Calculated properties

Formula  Symmetry  System  Method  Remark  Result
C24H12Cl6  P-1, #2  -  SevenNet-l3i5 (machine-learned potential)  doubtful: it includes the strain energy of another functional's geometry  heat of formation -0.01 eV/atom
CuAgHgSiS4  I-4, #82  -  mBEEF  -  heat of formation -0.41 eV/atom
Au3AgIn3Bi2  C222_1, #20  -  DFT-HSE06  -  calculated bandgap 0.00 eV
BN  F-43m, #216  [110], [001] shear strain component = +1.2%  GFN1-xTB (tight binding)  -  total energy per atom referenced to zero strain 1.142 meV atom⁻¹; τ_shear 5.201 GPa